DFT results

Calculations on HfIr7N16 [P1] with r2SCAN meta-GGA yield a formation energy of 0.19 eV/atom.
With r2SCAN meta-GGA, we obtain for alpha-lead tetragermanate a formation energy of -1.73 eV/atom.
With r2SCAN meta-GGA, we obtain for Al4Dy2PtSi2 [I4/mmm] a formation energy of -0.80 eV/atom.
Calculations on Ga4O7Rb2 [P-31m] with r2SCAN meta-GGA yield a formation energy of -2.02 eV/atom.
With r2SCAN+rVV10, we obtain for AgGa2Tb [Pnma] a formation energy of -0.59 eV/atom.
Calculations on AgLaS3Sr [C2/m] with r2SCAN meta-GGA yield a formation energy of -1.88 eV/atom.
With r2SCAN meta-GGA, we obtain for FeInPd6 [P4/mmm] a formation energy of -0.31 eV/atom.
Calculations on magnesium bismuthide (Mg3Bi2) [Ia-3] with r2SCAN meta-GGA yield a formation energy of -0.33 eV/atom. As measured, Mg3Bi2 (P-3m1) has a formation enthalpy of -126.8 kJ/mol.
Calculations on C27Hf18OTi9 [C2/m] (without spin polarization) with r2SCAN meta-GGA yield a formation energy of -1.03 eV/atom.
With r2SCAN+rVV10, we obtain for Ag24RuP7Te32 [P1] a formation energy of 0.04 eV/atom.
With r2SCAN meta-GGA, we obtain for GeIn2Se4 [C2/m] a formation energy of -0.50 eV/atom.
Calculations on Sc2CoCuSn2 [P3m1] with DFT-LDA yield a formation energy of -0.56 eV/atom.
Calculations on ordered InSb0.75As0.25 [P-43m] with r2SCAN+rVV10 yield a formation energy of -0.23 eV/atom.
Calculations on HgSnTe4Tl2 [I-42m] with r2SCAN+rVV10 yield a formation energy of -0.30 eV/atom.
Calculations on Hf4Ir2In5 [Pbam] with r2SCAN meta-GGA yield a formation energy of -0.54 eV/atom.
With r2SCAN meta-GGA, we obtain for CrV15Si8O56 [P1] a formation energy of -2.55 eV/atom.